Simulation summary

Compound	Symmetry	Functional	Mean atomic volume [Å3/atom]
MgNbB4	Pmmm	r²SCAN	9.2
trigonal Sr2Te7O16	P3, #143	HSE06	18.8
Sr2MgH4F2	I4/mmm	r²SCAN	14.1
LiSe	C2/m	r²SCAN+D4	21.8
tetragonal CdBe4Se5	I-4m2, #119	r²SCAN+rVV10	19.1
rhombohedral CClF3	R3m, #160	r²SCAN+rVV10	15.8
BaAg4Al	P-6m2	r²SCAN	22.5
tetragonal Li2PdPtBe4	P4/mmm, #123	r²SCAN	10.7
rhombohedral PbRe2O6	R-3m, #166	r²SCAN+rVV10	12.8
hexagonal Sb2Te	-	r²SCAN+D4	32.0
trigonal LaAlN2	P3121, #152	r²SCAN	14.6
hexagonal ScHfN2	P63/mmc, #194	r²SCAN	11.4